DFT results

r2SCAN run on HfNF (space group P2₁/c, monoclinic), at T = 600 K finished: 50% quantile of the κL-weighted phonon frequency distribution = 117 cm⁻¹, 90% quantile of the κL-weighted phonon frequency distribution = 612 cm⁻¹
r²SCAN+rVV10 run on Cu₂HgSiTe₂Se₂ (space group Fmm2, orthorhombic), at T = 300 K finished: 50% quantile of the κL-weighted phonon frequency distribution = 29 cm⁻¹, 90% quantile of the κL-weighted phonon frequency distribution = 89 cm⁻¹
r²SCAN+rVV10 run on CdS (space group P6₃mc, hexagonal), at T = 300 K finished: 50% quantile of the κL-weighted phonon frequency distribution = 37 cm⁻¹, 90% quantile of the κL-weighted phonon frequency distribution = 74 cm⁻¹
r2SCAN run on Zn2GaTaN4 (space group Pmn21), at 600 K finished: 50% quantile of the κL-weighted phonon frequency distribution = 64 cm⁻¹, 90% quantile of the κL-weighted phonon frequency distribution = 146 cm⁻¹
r2SCAN run on CuAu-ordered Ga₀.₅Al₀.₅N, at T = 600 K finished: 50% quantile of the κL-weighted phonon frequency distribution = 128 cm⁻¹, 90% quantile of the κL-weighted phonon frequency distribution = 315 cm⁻¹
r2SCAN run on Cu2MgSnSe4 (space group I-42m), at 300 K finished: 50% quantile of the κL-weighted phonon frequency distribution = 24 cm⁻¹, 90% quantile of the κL-weighted phonon frequency distribution = 64 cm⁻¹
r²SCAN+rVV10 run on GeP₂Se₆ (space group R3, rhombohedral), at T = 300 K finished: 50% quantile of the κL-weighted phonon frequency distribution = 35 cm⁻¹, 90% quantile of the κL-weighted phonon frequency distribution = 64 cm⁻¹
r²SCAN+rVV10 run on Mg₃Se₂S (space group Cc, monoclinic), at T = 300 K finished: 50% quantile of the κL-weighted phonon frequency distribution = 47 cm⁻¹, 90% quantile of the κL-weighted phonon frequency distribution = 102 cm⁻¹
r²SCAN+rVV10 run on Ba3Sb2O (space group Pbam), at 300 K finished: 50% quantile of the κL-weighted phonon frequency distribution = 32 cm⁻¹, 90% quantile of the κL-weighted phonon frequency distribution = 81 cm⁻¹
r2SCAN run on SrSc₂Si₃O₁₀ (space group P2₁/m, monoclinic), at T = 300 K finished: 50% quantile of the κL-weighted phonon frequency distribution = 69 cm⁻¹, 90% quantile of the κL-weighted phonon frequency distribution = 233 cm⁻¹
r2SCAN run on MgTa₂O₆ (space group Pbcn, orthorhombic), at T = 600 K finished: 50% quantile of the κL-weighted phonon frequency distribution = 60 cm⁻¹, 90% quantile of the κL-weighted phonon frequency distribution = 237 cm⁻¹
r²SCAN+rVV10 run on CdAlSbTe (space group R3m, rhombohedral), at T = 300 K finished: 50% quantile of the κL-weighted phonon frequency distribution = 42 cm⁻¹, 90% quantile of the κL-weighted phonon frequency distribution = 85 cm⁻¹